DFT results

compound, space group, method, calculated least direct gap [eV]
CaCu3Ge4O12, Im-3, r2SCAN+U+rVV10, 2.90